Relaxed structures from a DFT study of these cases:
- the sublimation Ga2(NHtBu)2(NMe2)4(s) → Ga2(NHtBu)2(NMe2)4(g); molecular crystal, hypothetical packing copied from the Al analogue
- the sublimation 1/2 Ga2(NHtBu)2(NMe2)4(s) → GaC8H22N3(g); molecular crystal, hypothetical packing copied from the Al analogue
- solid Ga2(NHtBu)2(NMe2)4; molecular crystal, hypothetical packing copied from the Al analogue
- gaseous Ga2(NHtBu)2(NMe2)4; hypothetical packing copied from the Al analogue
- gaseous GaC8H22N3, the monomer of Ga2(NHtBu)2(NMe2)4; hypothetical packing copied from the Al analogue

They can include metastable forms, forms that only their symmetry keeps from distorting, and reference structures, such as a clean host or a free molecule. Many lattices were held, and may come from another functional.

The crystal (GaC8H22N3), relaxed in rev-vdW-DF2 with the lattice free:
{"group": "P2_1/c", "cell": {"a": 8.595, "b": 15.581, "c": 9.561, "beta": 118.9}, "sites": [["C", "4e", 0.0597, 0.1032, 0.8271], ["C", "4e", 0.1645, 0.662, 0.3355], ["C", "4e", 0.2319, 0.6684, 0.1211], ["C", "4e", 0.2322, 0.0562, 0.5184], ["C", "4e", 0.246, 0.1465, 0.1136], ["C", "4e", 0.2499, 0.1181, 0.9619], ["C", "4e", 0.3425, 0.1863, 0.913], ["C", "4e", 0.457, 0.5868, 0.8296], ["Ga", "4e", 0.3947, 0.5238, 0.3275], ["H", "4e", 0.0054, 0.5518, 0.6401], ["H", "4e", 0.0211, 0.6619, 0.6974], ["H", "4e", 0.0223, 0.678, 0.2556], ["H", "4e", 0.0586, 0.0836, 0.7158], ["H", "4e", 0.0927, 0.6865, 0.0344], ["H", "4e", 0.124, 0.0143, 0.5077], ["H", "4e", 0.1697, 0.2065, 0.0921], ["H", "4e", 0.1702, 0.6237, 0.435], ["H", "4e", 0.1825, 0.0972, 0.1523], ["H", "4e", 0.1909, 0.124, 0.5204], ["H", "4e", 0.2335, 0.7239, 0.3873], ["H", "4e", 0.2423, 0.0491, 0.4074], ["H", "4e", 0.2708, 0.2477, 0.8895], ["H", "4e", 0.2802, 0.5084, 0.5222], ["H", "4e", 0.2867, 0.6329, 0.0551], ["H", "4e", 0.3075, 0.7297, 0.1642], ["H", "4e", 0.3285, 0.5669, 0.7287], ["H", "4e", 0.3466, 0.1668, 0.804], ["H", "4e", 0.3814, 0.1576, 0.2126], ["H", "4e", 0.4441, 0.5811, 0.9394], ["H", "4e", 0.4745, 0.6564, 0.8136], ["H", "4e", 0.4797, 0.1968, 0.0092], ["N", "4e", 0.2383, 0.6166, 0.2495], ["N", "4e", 0.3507, 0.0355, 0.9946], ["N", "4e", 0.3984, 0.0339, 0.6577]]}

A free molecule (16 C, 2 Ga, 44 H and 6 N atoms), relaxed in rev-vdW-DF2:
68
pbc="F F F"
H 2.504 3.319 -1.855
H 0.751 3.673 -1.954
H 1.673 3.277 -3.432
H 2.383 0.954 -3.801
H 1.947 -0.302 -2.623
H 3.228 0.877 -2.233
H -2.974 2.169 -2.681
H -1.279 2.508 -3.154
H -2.277 3.787 -2.406
H -2.776 3.651 -0.005
H -2.119 2.313 0.961
H -3.475 2.018 -0.16
H -2.504 -3.319 1.855
H -0.751 -3.673 1.954
H -1.673 -3.277 3.432
H -2.383 -0.954 3.801
H -1.947 0.302 2.623
H -3.228 -0.877 2.233
H 2.974 -2.169 2.681
H 1.279 -2.508 3.154
H 2.277 -3.787 2.406
H 2.776 -3.651 0.005
H 2.119 -2.313 -0.961
H 3.475 -2.018 0.16
H 2.882 -0.019 1.085
H 3.638 1.546 1.494
H 2.765 1.356 -0.052
H 1.306 3.362 0.522
H 2.163 3.564 2.073
H 0.389 3.39 2.052
H 0.557 1.425 3.676
H 2.332 1.594 3.702
H 1.592 0.026 3.279
H -2.882 0.019 -1.085
H -3.638 -1.546 -1.494
H -2.765 -1.356 0.052
H -1.306 -3.362 -0.522
H -2.163 -3.564 -2.073
H -0.389 -3.39 -2.052
H -0.557 -1.425 -3.676
H -2.332 -1.594 -3.702
H -1.592 -0.026 -3.279
H -0.525 1.21 1.518
H 0.525 -1.21 -1.518
N 1.22 1.633 -2.173
N -1.556 2.301 -1.078
N -1.22 -1.633 2.173
N 1.556 -2.301 1.078
C 1.55 3.031 -2.356
C 2.23 0.759 -2.719
C -2.041 2.702 -2.383
C -2.515 2.572 -0.034
C -1.55 -3.031 2.356
C -2.23 -0.759 2.719
C 2.041 -2.702 2.383
C 2.515 -2.572 0.034
C 2.769 1.073 1.012
C 1.325 3.05 1.577
C 1.49 1.118 3.174
C -2.769 -1.073 -1.012
C -1.325 -3.05 -1.577
C -1.49 -1.118 -3.174
C 1.478 1.528 1.696
C -1.478 -1.528 -1.696
N 0.311 0.872 1.022
N -0.311 -0.872 -1.022
Ga -0.098 1.146 -0.947
Ga 0.098 -1.146 0.947

A free molecule (16 C, 2 Ga, 44 H and 6 N atoms), relaxed in rev-vdW-DF2:
68
pbc="F F F"
H -2.559 -1.795 -3.284
H -3.073 -2.365 -1.665
H -2.282 -3.491 -2.805
H 0.124 -3.263 -3.222
H 1.061 -2.03 -2.353
H -0.023 -1.547 -3.685
H -1.887 -3.643 2.023
H -1.905 -3.769 0.236
H -3.427 -3.507 1.134
H -3.855 -1.292 2.122
H -2.669 0.013 1.906
H -2.324 -1.323 3.037
H 2.618 1.87 3.252
H 3.113 2.371 1.605
H 2.335 3.544 2.706
H -0.078 3.33 3.152
H -1.01 2.043 2.359
H 0.098 1.641 3.698
H 1.836 3.583 -2.085
H 1.921 3.745 -0.303
H 3.41 3.474 -1.253
H 3.816 1.255 -2.214
H 2.667 -0.065 -1.915
H 2.249 1.233 -3.065
H -1.469 1.967 -3.436
H -1.045 0.324 -2.879
H 0.07 1.689 -2.574
H -3.254 0.178 -1.619
H -3.691 1.821 -2.161
H -3.681 1.43 -0.422
H -2.095 3.774 -1.726
H -0.549 3.487 -0.881
H -2.09 3.378 0.012
H -0.111 -1.659 2.59
H 1.409 -1.929 3.487
H 1.005 -0.294 2.894
H 3.238 -0.179 1.681
H 3.657 -1.815 2.256
H 3.685 -1.45 0.511
H 2.062 -3.767 1.821
H 0.534 -3.488 0.944
H 2.091 -3.401 0.077
H -1.531 1.106 0.651
H 1.56 -1.139 -0.611
N -0.993 -2.105 -1.853
N -2.171 -1.809 0.953
N 1.036 2.116 1.828
N 2.176 1.772 -0.989
C -2.279 -2.448 -2.424
C 0.079 -2.233 -2.811
C -2.35 -3.239 1.093
C -2.768 -1.076 2.044
C 2.328 2.485 2.369
C -0.025 2.281 2.792
C 2.337 3.201 -1.165
C 2.738 1.021 -2.085
C -0.989 1.394 -2.627
C -3.165 1.249 -1.38
C -1.599 3.165 -0.953
C 0.948 -1.368 2.66
C 3.15 -1.253 1.456
C 1.584 -3.17 1.029
C -1.693 1.673 -1.298
C 1.678 -1.672 1.35
N -1.022 0.883 -0.216
N 1.034 -0.898 0.24
Ga -0.919 -1.143 -0.257
Ga 0.938 1.13 0.25

A free molecule (8 C, 1 Ga, 22 H and 3 N atoms), relaxed in rev-vdW-DF2:
34
pbc="F F F"
H 0.37 -2.106 -0.112
H -0.476 3.685 -0.277
H -1.705 2.641 -1.036
H -0.53 3.525 -2.053
H 1.867 2.789 -1.985
H 2.288 1.325 -1.057
H 1.927 2.854 -0.202
H -2.788 -0.371 -3.356
H -1.943 1.127 -2.886
H -3.553 0.752 -2.2
H -3.683 -1.236 -0.576
H -2.152 -2.027 -0.118
H -2.837 -2.279 -1.751
H 2.72 0.384 1.093
H 2.267 0.233 2.813
H 1.155 1.022 1.667
H -0.649 -0.614 2.462
H 0.501 -1.436 3.555
H -0.384 -2.373 2.322
H 1.844 -3.249 1.401
H 2.72 -2.298 2.627
H 3.102 -2.092 0.89
N 0.244 1.832 -1.03
N -1.927 -0.387 -1.422
N 0.706 -1.169 0.12
Ga -0.33 0.129 -0.683
C -0.656 2.965 -1.103
C 1.641 2.213 -1.064
C -2.579 0.314 -2.508
C -2.679 -1.53 -0.947
C 1.883 0.202 1.783
C 0.112 -1.409 2.524
C 2.291 -2.263 1.613
C 1.233 -1.154 1.498

A free molecule (8 C, 1 Ga, 22 H and 3 N atoms), relaxed in rev-vdW-DF2:
34
pbc="F F F"
H -1.129 0.377 -1.793
H 3.232 1.149 1.48
H 2.619 0.471 -0.049
H 3.054 -0.617 1.301
H 1.573 -0.595 3.347
H 0.099 0.408 3.318
H 1.703 1.18 3.484
H -2.009 3.427 1.833
H -0.597 2.587 2.524
H -2.245 2.175 3.083
H -3.774 0.994 1.421
H -3.07 0.472 -0.133
H -3.431 2.202 0.154
H 1.484 -1.76 -0.232
H 1.298 -3.033 -1.461
H -0.049 -2.666 -0.346
H -1.615 -2.319 -2.269
H -0.311 -2.694 -3.436
H -1.215 -1.166 -3.573
H 0.986 0.123 -3.49
H 1.885 -1.414 -3.352
H 2.116 -0.126 -2.137
N 1.23 0.463 1.538
N -1.716 1.436 1.159
N -0.48 -0.136 -1.198
Ga -0.258 0.561 0.478
C 2.586 0.358 1.044
C 1.145 0.363 2.981
C -1.636 2.445 2.194
C -3.052 1.27 0.624
C 0.772 -2.224 -0.931
C -0.79 -1.889 -2.856
C 1.373 -0.624 -2.778
C 0.222 -1.198 -1.929
